First-principles data

ordered PbZr0.5Ti0.5O3 (space group P4/mmm) by DFT-PBE → lattice constant a 4.099 Å, lattice constant c 8.111 Å, density 7.914 g/cm³, mean distance to the nearest neighbour 2.162 Å
Fe2PtNi (space group Pmmm) by DFT-PBE → lattice constant a 2.648 Å, lattice constant b 3.672 Å, lattice constant c 5.230 Å, density 11.94 g/cm³, mean distance to the nearest neighbour 2.522 Å
BaHfH6 (space group R-3m) by DFT-PBE → lattice constant a 3.604 Å, lattice constant c 19.65 Å, density 7.253 g/cm³, mean distance to the nearest neighbour 2.041 Å
NbWS3Se (space group P3m1) by rev-vdW-DF2 → lattice constant a 3.280 Å, lattice constant c 12.37 Å, density 6.513 g/cm³, mean distance to the nearest neighbour 2.467 Å
Ag2CuSn (space group Pmm2), ε_[001] = +0.5%, uniaxial by DFT-r2SCAN → lattice constant a 4.616 Å, lattice constant b 5.995 Å, lattice constant c 5.020 Å, density 9.516 g/cm³, mean distance to the nearest neighbour 2.841 Å, shortest distance from Cu to its first shell of neighbours 2.833 Å
ordered Si0.5Sn0.5 (space group I-4m2) by DFT-PBE → lattice constant a 5.354 Å, lattice constant c 3.063 Å, density 5.552 g/cm³, mean distance to the nearest neighbour 2.784 Å
SbP4TaO10 (space group Pc), -1% (010) biaxial strain by DFT-PBE → lattice constant a 7.796 Å, lattice constant b 10.19 Å, lattice constant c 6.700 Å, density 3.991 g/cm³, mean distance to the nearest neighbour 1.677 Å, shortest distance from O to its first shell of neighbours 1.587 Å
ordered Ba0.5Sr0.5RuO3 (space group Amm2), ε_[100] = +1.6%, uniaxial by DFT-PBEsol → lattice constant a 7.580 Å, lattice constant b 3.242 Å, lattice constant c 10.23 Å, density 6.909 g/cm³, mean distance to the nearest neighbour 2.116 Å, shortest distance from Sr to its first shell of neighbours 2.534 Å
BaFe2HfO6 (space group R32) by DFT-PBEsol → lattice constant a 5.415 Å, lattice constant c 13.12 Å, density 7.823 g/cm³, mean distance to the nearest neighbour 2.003 Å
W2CSi (space group P-6m2) by DFT-PBEsol → lattice constant a 2.970 Å, lattice constant c 6.500 Å, density 13.64 g/cm³, mean distance to the nearest neighbour 2.288 Å
FeCoAs2 (space group Pmn2_1), -1.2% (001) biaxial strain by DFT-PBEsol → lattice constant a 3.358 Å, lattice constant b 5.134 Å, lattice constant c 5.869 Å, density 8.685 g/cm³, mean distance to the nearest neighbour 2.280 Å, shortest distance from Fe to its first shell of neighbours 2.284 Å
LaAgTa2O7 (space group I-4m2), -2% uniaxial strain along [110] by DFT-PBEsol → lattice constant a 3.853 Å, lattice constant c 21.38 Å, density 7.544 g/cm³, mean distance to the nearest neighbour 2.029 Å, shortest distance from Ag to its first shell of neighbours 2.313 Å, longest distance from Ag to its first shell of neighbours 2.313 Å
ordered Mg0.5Cd0.25Zn0.25O (space group Pm), -2% (001) biaxial strain by DFT-PBEsol → lattice constant a 5.220 Å, lattice constant b 3.258 Å, lattice constant c 5.948 Å, density 4.767 g/cm³, mean distance to the nearest neighbour 1.981 Å, shortest distance from Mg to its first shell of neighbours 1.918 Å
SnTiMoTe6 (space group Cm), -0.5% biaxial strain in the (001) plane by rev-vdW-DF2 → lattice constant a 14.63 Å, lattice constant b 3.713 Å, lattice constant c 9.234 Å, density 6.981 g/cm³, mean distance to the nearest neighbour 2.779 Å, shortest distance from Sn to its first shell of neighbours 2.947 Å
TiWO5 (space group Pmm2) by DFT-PBE → lattice constant a 3.837 Å, lattice constant b 12.80 Å, lattice constant c 3.851 Å, density 5.473 g/cm³, mean distance to the nearest neighbour 1.823 Å
NaFeNb2O6 (space group P4/mmm) by DFT-PBE → lattice constant a 3.972 Å, lattice constant c 7.939 Å, density 4.782 g/cm³, mean distance to the nearest neighbour 2.145 Å, shortest distance from Fe to its first shell of neighbours 2.770 Å, longest distance from Fe to its first shell of neighbours 2.808 Å